First-principles data

PBEsol on HSE06 geometries run on m-HfO₂, Nb substitutional on Hf adjacent to an In substitutional on Hf, charge -1, spin 1/2, about C1 symmetry, nucleus: O with 3 Hf at 2.15 to 2.26 Å and 1 Nb at 2.16 Å, 2.16 Å from the atom with the most spin finished: isotropic ¹⁷O hyperfine coupling a = 2.25 MHz, axial ¹⁷O hyperfine coupling b (A∥ = a + 2b) = -4.07 MHz, quadrupole coupling eQVzz/h of ¹⁷O = -1.03 MHz, net spin on the atom (in its Voronoi cell) = 0.040 electrons